{"formula": "Al1 Ni1", "sg": "No. 221", "case": "Na incorporated on the Al sublattice (NaAl), rich limits set by the pure elements or spontaneous vacancies, ignoring other compounds", "xc": "RPBE on r²SCAN geometries", "remark": "not checked against measurements", "Na impurity formation energy in the Ni-rich limit, referenced to bulk Na [eV]": 1.63, "Na impurity formation energy in the Al-rich limit, referenced to bulk Na [eV]": 2.67}
{"formula": "α-Al2O3", "sg": "No. 167", "case": "N incorporated on the O sublattice (NO), in its lowest form at each charge", "xc": "hybrid DFT (HSE06)", "remark": "not checked against measurements", "(0/1-) charge transition level above the VBM [eV]": 2.94, "linear pressure coefficient of ε(0/-1) − E_VBM [meV/GPa]": 6, "pressure dependence of the (0/-1) level depth below EC, d(EC − ET)/dP [meV/GPa]": 46}
{"formula": "the reaction HI* + O* → OH* + I* on Al-terminated θ-CuAl2(001)", "xc": "rev-vdW-DF2", "d(I–H) at the transition state for the bond being cleaved [angstrom]": 1.72, "H···O distance in the TS geometry (bond making) [angstrom]": 1.56, "ν‡ (magnitude of the imaginary frequency, fixed slab) [cm⁻¹]": 66, "net atomic Bader charges summed over the adsorbate in the transition state [e]": -1.76, "zero-point energy correction to the forward activation energy [eV]": -0.01}
{"formula": "c-In2O3", "case": "Mg incorporated on the In sublattice next to Si incorporated on the In sublattice (MgIn–SiIn), charge 0, on the In site with 6 O at 2.13 to 2.23 Å, atom: O with 1 Si at 1.66 Å and 2 In at 2.36 Å, 1.7 Å from the defect", "xc": "HSE06 ΔSCF on r²SCAN geometries", "remark": "such values missed their lab check", "binding-energy shift of the O 1s photoemission peak from its position in the defect-free material [eV]": 0.19}